First-principles data

Within HSE06, an O-site vacancy in hexagonal La₂O₃ (charge -2, spin 1, on the O site with 4 La at a mean 2.39 Å, about C3v symmetry, nucleus: La with 6 O at 2.42 to 2.81 Å, with the most spin) (remark: hardly checked against measurements for such a metal; the orbital term is left out, and may be large; the isotropic part lacks core polarization) is found to have an isotropic hyperfine constant a_iso of ¹³⁹La of 213 MHz and a lanthanum-139 axial hyperfine parameter b (with A∥ = a + 2b) of 3.72 MHz.